With rev-vdW-DF2, we obtain for Ti/1H-TaS2 free-standing monolayer with one S2 double vacancy, both S atoms of a column removed (one Ti atom) (as-landed position, N_sheet = 46 with PBC) a work function Φ from the vacuum level on the atom's side of 5.36 eV.
With rev-vdW-DF2, we obtain for an adlayer of PhEt on Ru(0001) (1.59 nm² cell, PhEt: ethylbenzene) a Φ(θ = 2.5 nm⁻²) of 3.46 eV and an average net Bader charge on each adsorbate at 2.5 nm^-2 of -0.55 e.
With DFT-r2SCAN, we obtain for a self-supporting film (orientation (111), thickness 3.91 nm) of cubic aluminum (Al) (Fm-3m, cubic) (17-layer slab) (remark: this method missed its lab check on elements' work functions) an electron work function of 4.10 eV.
With RPBE//r2SCAN+rVV10, we obtain for initially bare CoSi2(111), ending in a Si-Co-Si trilayer, after adsorbing 8.2 F per nm² (surface area of 1.10 nm² per cell) an E_vac − EF of 6.62 eV and a shift in work function (ΔΦ) caused by the surface modification of 1.57 eV.
Calculations on an acetylacetonate (acac) adlayer on Ir(211) (1.82 nm² cell, acac: acetylacetonate) with rev-vdW-DF2 yield a Φ(θ = 0.5 nm⁻²) of 4.82 eV, an average net Bader charge on each adsorbate at 0.5 nm^-2 of -0.48 e, a Φ(θ = 1.1 nm⁻²) of 4.29 eV, an average net Bader charge on each adsorbate at 1.1 nm^-2 of -0.52 e, a Φ(θ = 1.6 nm⁻²) of 4.23 eV and an average net Bader charge on each adsorbate at 1.6 nm^-2 of -0.57 e.
Calculations on a self-supporting film (orientation (11-20), thickness 0.69 nm) of hexagonal osmium (Os) (P6_3/mmc, hexagonal) (5-layer slab) with DFT-r2SCAN (remark: this method missed its lab check on elements' work functions) yield an electron work function of 4.83 eV.
With DFT-r2SCAN, we obtain for a self-supporting film (orientation (111), thickness 1.1 nm) of cubic rhodium metal (Rh) (Fm-3m, cubic) (slab of 5 atomic layers, ordered O adlayer (8 atoms/nm²) on the top surface) (remark: this method missed its lab check on elements' work functions; magnetic here, unlike the bulk, perhaps spuriously) a (Φ_top + Φ_bottom)/2 of 5.64 eV.
Calculations on the NH2 adlayer on the Si-terminated NbSi2(10-12) surface (in-plane cell area 1.53 nm²) with rev-vdW-DF2 yield a Φ(θ = 0.7 nm⁻²) of 4.56 eV, an average net Bader charge on each adsorbate at 0.7 nm^-2 of -0.70 e, a Φ(θ = 2.0 nm⁻²) of 3.79 eV, an average net Bader charge on each adsorbate at 2.0 nm^-2 of -0.72 e, a Φ(θ = 3.9 nm⁻²) of 3.03 eV and an average net Bader charge on each adsorbate at 3.9 nm^-2 of -0.74 e.
With RPBE on rescaled r2SCAN geometries, we obtain for a self-supporting film (orientation (101), thickness 1.87 nm) of tetragonal copper dialuminide (CuAl2) (I4/mcm, tetragonal) (30 atomic planes, both surfaces ending in Al 0.34 Å above the adjacent Cu plane as cut) (remark: this method missed its lab check on elements' work functions) an electron work function of 4.39 eV.
With r2SCAN+rVV10, we obtain for RuAl(110) + 4.0 O/nm² (adsorbed on the bare surface) (surface area of 1.00 nm² per cell) (remark: r2SCAN+rVV10's magnetism here may be an artefact; this coverage is unstable against its neighbours, or a lower structure was missed; this method missed its lab check on level shifts) an E_vac − EF of 5.26 eV and a shift in work function (ΔΦ) caused by the surface modification of 0.43 eV.
With rev-vdW-DF2, we obtain for NH on Cu(111) (in-plane cell area 0.9 nm²) (remark: the surface itself rearranges) a Φ(θ = 6.7 nm⁻²) of 4.12 eV, an average net Bader charge on each adsorbate at 6.7 nm^-2 of -0.78 e, a Φ(θ = 8.9 nm⁻²) of 3.92 eV and an average net Bader charge on each adsorbate at 8.9 nm^-2 of -0.79 e.
With r2SCAN+rVV10, we obtain for pseudomorphic Cu on Pd(110) (3 monolayers) (remark: the slab's magnetism may be an artefact; two layers have merged into one denser, buckled layer) an E_vac − EF of 4.78 eV, a shortest adlayer–Pd(substrate) interatomic distance, first adlayer of 2.51 Å, an average Bader charge of the first-layer atoms of 0.16 e, an abs(μ_spin) per atom (Hirshfeld, top layer) of 0.00 μB and an Ed − EF of the surface layer of -2.29 eV.
Calculations on free-standing monolayer 1H-TaS2 with two S vacancies, one in each face and as close as they can be (in a periodic sheet of 46 atoms) with rev-vdW-DF2 yield a work function of 5.96 eV.
With RPBE on rescaled r2SCAN geometries, we obtain for a freestanding nanowire (growth direction [2-1-10], diameter 0.46 nm) of hexagonal vanadium disilicide (VSi2) (P6_222, hexagonal) (6 atoms per unit cell, composition V2Si4) (remark: this method missed its lab check on elements' work functions; counted from a Fermi level inside its gap) an electron work function of 4.40 eV.
With DFT-r2SCAN, we obtain for a freestanding nanowire (growth direction [110], diameter 1.09 nm) of cubic tantalum metal (Ta) (Im-3m, cubic) (24 atoms per unit cell) (remark: this method missed its lab check on elements' work functions; magnetic here, unlike the bulk, perhaps spuriously) an electron work function of 3.70 eV.
Calculations on a self-supporting film (orientation (100), thickness 1.1 nm) of cubic cobalt monosilicide (CoSi) (P2_13, cubic) (thickness 20 atomic layers, two mixed Co/Si surfaces, each cut 0.87 Å above the underlying Co/Si layer) with DFT-r2SCAN (remark: this method missed its lab check on elements' work functions; magnetic here, unlike the bulk, perhaps spuriously) yield an electron work function of 4.52 eV.
With rev-vdW-DF2, we obtain for adsorbed SiH on Si-terminated IrSi(011), with lattice axes ordered b < a < c (in-plane cell area 1.57 nm²) a Φ(θ = 6.4 nm⁻²) of 4.46 eV, an average net Bader charge on each adsorbate at 6.4 nm^-2 of 0.39 e, a Φ(θ = 7.6 nm⁻²) of 4.46 eV, an average net Bader charge on each adsorbate at 7.6 nm^-2 of 0.34 e, a Φ(θ = 12.7 nm⁻²) of 4.59 eV and an average net Bader charge on each adsorbate at 12.7 nm^-2 of 0.19 e.
Calculations on an inhibitor layer of 1,3-diisopropylimidazol-2-ylidene (bound by IiPr → C9H15N2* + ½ H2) on bare Mo(110) (1.54 nm² cell, 0.7 molecules per nm²) with r2SCAN+rVV10 yield a work function φ of 3.64 eV.
With rev-vdW-DF2, we obtain for Cl adatom layer on NiSi(111) terminated by both Ni and Si atoms (in-plane cell area 1.16 nm²) a Φ(θ = 0.9 nm⁻²) of 5.08 eV, an average net Bader charge on each adsorbate at 0.9 nm^-2 of -0.73 e, a Φ(θ = 3.5 nm⁻²) of 5.40 eV, an average net Bader charge on each adsorbate at 3.5 nm^-2 of -0.72 e, a Φ(θ = 5.2 nm⁻²) of 5.55 eV and an average net Bader charge on each adsorbate at 5.2 nm^-2 of -0.71 e.
With r2SCAN+rVV10, we obtain for Zn on V(100) in pseudomorphic registry (θ = 3 ML) (remark: the slab's magnetism may be an artefact) an E_vac − EF of 4.20 eV, a shortest adlayer–V(substrate) interatomic distance, first adlayer of 2.66 Å, an average Bader charge of the first-layer atoms of -0.36 e and an abs(μ_spin) per atom (Hirshfeld, top layer) of 0.01 μB.
Calculations on an adlayer of acac on Ru/Si-terminated CsCl-type RuSi(110) (1.7 nm² cell, acac: acetylacetonate) with rev-vdW-DF2 yield a Φ(θ = 2.4 nm⁻²) of 3.69 eV, an average net Bader charge on each adsorbate at 2.4 nm^-2 of -1.42 e, a Φ(θ = 2.9 nm⁻²) of 3.11 eV, an average net Bader charge on each adsorbate at 2.9 nm^-2 of -1.24 e, a Φ(θ = 3.5 nm⁻²) of 3.36 eV and an average net Bader charge on each adsorbate at 3.5 nm^-2 of -1.27 e.
With r2SCAN+rVV10, we obtain for pseudomorphic Ti on bare TiN(111), ending in Ti (θ = 2 ML) (remark: the slab's magnetism may be an artefact) an E_vac − EF of 4.11 eV, a shortest adlayer–Ti(substrate) interatomic distance, first adlayer of 2.97 Å, an abs(μ_spin) per atom (Hirshfeld, top layer) of 1.25 μB and an Ed − EF of the surface layer of 1.12 eV.
With rev-vdW-DF2, we obtain for the CO adlayer on the Si-terminated TiSi(210) surface (b < c < a) (in-plane cell area 0.97 nm²) a Φ(θ = 1.0 nm⁻²) of 4.84 eV, an average net Bader charge on each adsorbate at 1.0 nm^-2 of -0.98 e, a Φ(θ = 2.1 nm⁻²) of 5.07 eV, an average net Bader charge on each adsorbate at 2.1 nm^-2 of -0.96 e, a Φ(θ = 4.1 nm⁻²) of 5.43 eV and an average net Bader charge on each adsorbate at 4.1 nm^-2 of -0.46 e.
Calculations on lone ruthenium adatom on suspended monolayer graphene with a subnanometre pore of one missing C6 ring, its 6 rim atoms replaced by nitrogen (as-landed position, N_sheet = 66 with PBC) with r2SCAN+rVV10 yield a work function Φ from the vacuum level on the atom's side of 3.98 eV.
With rev-vdW-DF2, we obtain for the SiCl adlayer on the Si-terminated Mo5Si3(110) surface (in-plane cell area 1.01 nm²) a Φ(θ = 1.0 nm⁻²) of 4.95 eV, an average net Bader charge on each adsorbate at 1.0 nm^-2 of -0.09 e, a Φ(θ = 2.0 nm⁻²) of 4.96 eV, an average net Bader charge on each adsorbate at 2.0 nm^-2 of -0.09 e, a Φ(θ = 3.0 nm⁻²) of 4.98 eV and an average net Bader charge on each adsorbate at 3.0 nm^-2 of -0.09 e.
With RPBE on rescaled r2SCAN geometries, we obtain for a free-standing 1.17 nm thick (110) film of Au (Fm-3m) (8 atomic layers) (remark: this method missed its lab check on elements' work functions) an electron work function of 4.84 eV.
Calculations on a freestanding nanowire (growth direction [100], diameter 1.27 nm) of cubic cobalt aluminide (CoAl) (Pm-3m, cubic) (32 atoms per unit cell, composition Al16Co16) with RPBE on rescaled PBEsol geometries (remark: this method missed its lab check on elements' work functions) yield an electron work function of 4.13 eV.
With r2SCAN+rVV10, we obtain for Ni on Re(0001) in pseudomorphic registry (θ = 2 ML) an E_vac − EF of 4.30 eV, a shortest adlayer–Re(substrate) interatomic distance, first adlayer of 2.56 Å, an average Bader charge of the first-layer atoms of -0.06 e, an abs(μ_spin) per atom (Hirshfeld, top layer) of 0.96 μB and an Ed − EF of the surface layer of -1.76 eV.
With r2SCAN+rVV10, we obtain for one magnesium atom on free-standing graphene with a double vacancy whose 4 edge atoms are replaced by nitrogen (as-landed position, N_sheet = 70 with PBC) a work function Φ from the vacuum level on the atom's side of 4.08 eV.
With rev-vdW-DF2, we obtain for an atomic chlorine overlayer on ZrSi2(021) (Si termination, c < a < b) (in-plane cell area 0.92 nm²) a Φ(θ = 1.1 nm⁻²) of 4.88 eV, an average net Bader charge on each adsorbate at 1.1 nm^-2 of -0.72 e, a Φ(θ = 3.3 nm⁻²) of 4.68 eV, an average net Bader charge on each adsorbate at 3.3 nm^-2 of -0.71 e, a Φ(θ = 4.4 nm⁻²) of 5.04 eV and an average net Bader charge on each adsorbate at 4.4 nm^-2 of -0.71 e.
With r2SCAN+rVV10, we obtain for Os on Mo(110) in pseudomorphic registry (θ = 2 ML) an E_vac − EF of 5.22 eV, a shortest adlayer–Mo(substrate) interatomic distance, first adlayer of 2.69 Å, an average Bader charge of the first-layer atoms of -0.20 e, an abs(μ_spin) per atom (Hirshfeld, top layer) of 0.00 μB and an Ed − EF of the surface layer of -1.73 eV.
With rev-vdW-DF2, we obtain for an adlayer of NH2 on the Si-terminated (111) surface of C54 TiSi2 (in-plane cell area 1.36 nm²) (remark: the surface itself rearranges; lies above a mixture of thinner and denser layers in rev-vdW-DF2) a Φ(θ = 7.3 nm⁻²) of 2.58 eV, an average net Bader charge on each adsorbate at 7.3 nm^-2 of -0.78 e, a Φ(θ = 8.8 nm⁻²) of 2.51 eV and an average net Bader charge on each adsorbate at 8.8 nm^-2 of -0.77 e.